DFT results

V_As near the Al2O3/As-terminated GaAs(001) interface, 0.7 Å into the GaAs from its upper (001) interface with Al2O3, arsenic-terminated (interface 1) by TASK (remark: one site in one model; includes a wider rearrangement of the stack; the defect moves or rebonds away from this site; the same calculation in HSE06 missed its lab check) => ε(0/-1) − E_VBM, GaAs 0.10 eV
an As vacancy near the interface of HfO2 on GaAs(110), 5.0 Å into the GaAs from interface 1, the upper (110) face of GaAs against HfO2, at a site bonded to 4 Ga by TASK (remark: one site in one model; a metastable level in HSE06; the same calculation in HSE06 missed its lab check) => ε(+1/0) − E_VBM, GaAs 0.66 eV, ε(0/-1) − E_VBM, GaAs 0.66 eV